compound	case	method	remark	result
the gas-phase protolysis SiH2I2 + H2O2 → SiHI2OOH + H2	-	CCSD(T)//ωB97X-D3(BJ)	the same calculation in ωB97M-V missed its lab check on activation energies; its basis overbinds saddles with such heavy atoms, so the barrier is probably too low	enthalpy of the singlet transition state relative to the separated reactants at 298 K 138.9 kJ/mol
Ir(111) with no preadsorbed species	band of the rock of CH3 bonded to C (mixed with the twist of CH2 bonded to C and Ir; the highest in wavenumber of 3 such; 2 modes per cell) at the reacting site after the step ZnEt* → Zn* + Et* (earlier: ZnEt2 dissociates at its bond to Et), supercell cross-section 1.0 nm²	r2SCAN+rVV10	such values missed their lab check in r2SCAN+rVV10; noisy force constants; the product may have lower forms	lowest harmonic frequency in the band 1218 cm^-1; harmonic vibrational frequency of the band's highest mode 1229 cm^-1
α-quartz O2Si	Hf at the Si position next to a Cu interstitial, q = +2, S = 1/2, approximately C1 symmetry	PBEsol on HSE06 geometries	-	total spin population on the Cu atoms 0.60 electrons; total spin population on the Hf atoms 0.00 electrons; total spin population on the O atoms 0.40 electrons; total spin population on the Si atoms 0.00 electrons
w-AlN with 6.25% O on the anion sublattice and 2.08% compensating vacancies on the cation sublattice	(0001) film at +1% biaxial strain, Al47N45O3 cell, uniform polarization reversal through the layered hexagonal structure	DFT (r2SCAN)	the same calculation in r2SCAN+rVV10 missed its lab check; real films switch at far lower fields	E_c (intrinsic, max. path slope, forward) 34.6 MV/cm; homogeneous-switching coercive field from the path's steepest slope, backward 34.6 MV/cm